Computed values

interstitial oxygen near the interface between amorphous SiO2 and the underlying amorphous InGaZnO4, 1.7 Å into the amorphous InGaZnO4 from interface 2, bonded to 1 O at charge +2, bonded to 1 Ga + 1 In + 1 Zn at charge -2
functional: HSE06
remark: one site in one model
net spin polarization N↑ − N↓ in charge state 0: 0.00 Bohr magnetons
shortest bond length of the O atom, to O, charge state 0: 1.448 Å
IAO charge on the oxygen atom (q = 0): -0.55 e

Si vacancy near the interface of SiO2 on 4H-SiC(11-20), at a depth of 6.8 Å in the 4H-SiC from interface 2, site bound to 4 C
functional: HSE06
remark: one site in one model
net spin polarization N↑ − N↓ in charge state -3: 1 Bohr magnetons
R_min(C-C) across the vacancy (charge -3): 3.35 Å
largest local magnetic moment by Hirshfeld analysis, on C, charge state -3: 0.56 Bohr magnetons

ordinary near-interfacial Si-Si bond in atomistic model 3 of SiO2 on a Si(001) substrate, 1.6 Å inside Si, measured from interface 1, 1 O + 3 Si bonded
functional: HSE06
remark: one site in one model
net spin polarization N↑ − N↓ in charge state +1: 1 Bohr magnetons
R_min(Si-Si) across the vacancy (charge +1): 2.70 Å
largest local magnetic moment by Hirshfeld analysis, on Si, charge state +1: 0.41 Bohr magnetons

defect complex of an oxygen vacancy and an added nitrogen atom near the a-Al2O3/a-InGaZnO4 heterointerface, in the amorphous Al2O3, 5.1 Å away from interface 2
functional: HSE06
remark: one site in one model
net spin polarization N↑ − N↓ in charge state +1: 0.00 Bohr magnetons
N–O bond length, the shortest bond of the N atom, in charge state +1: 1.548 Å
IAO charge on the nitrogen atom (q = +1): -0.67 e